With PET-OMat-S (machine-learned potential), we obtain for RuCoNi3Ag3 (space group P1) an alloy formation enthalpy from the Cm parent compounds RuCo4Ag3 and RuNi4Ag3 of -0.270 meV/atom. Calculations on Ru2Co3Ni5Ag6 (space group P1) with BEEF-vdW (remark: doubtful: it includes the strain energy of another functional's geometry) yield an alloy formation enthalpy from the Cm parent compounds RuCo4Ag3 and RuNi4Ag3 of -1.011 meV/atom.